Computed values

| Formula | Space group | System | Method | Remark | ²⁹Si Fermi contact term [MHz] | ²⁹Si anisotropic hyperfine parameter b (with A∥ = a + 2b) [MHz] |
|---|---|---|---|---|---|---|
| diamond cubic Si | Fd-3m | S on Si's site next to interstitial C, charge +1, spin 1/2, about Cs symmetry, nucleus: Si with 1 C at 1.89 Å and 3 Si at 2.35 to 2.43 Å, 1.89 Å from the atom with the most spin | HSE06 hybrid DFT | the isotropic part lacks core polarization | 31.6 | 0.94 |